DFT results

[transition-state theory on r²SCAN+rVV10 (no better than guessing on published processes)] bare W(110) versus amorphous Si3N4 with 4.3 NH2 and 4.3 NH per nm², initial uptake of tetrakis(dimethylamido)hafnium after the inhibitor 1,3-dimethylimidazol-2-ylidene (100 Pa; a layer with a one-molecule gap in each cell wherever it stays), precursor at 10 Pa (remark: this method missed its lab check on sticking probabilities; first steps on ideal surfaces, not a film's selectivity; one patch of a glass that a learned potential made; the slab has a lower form; this approach missed its lab check on selectivity; uptake on W(110) is rough): log10(R_W(110)/R_Si3N4) for uptake at 150 °C = -4.6, log10(R_W(110)/R_Si3N4) for uptake at 250 °C = -4.1, log10(R_W(110)/R_Si3N4) for uptake at 350 °C = -3.5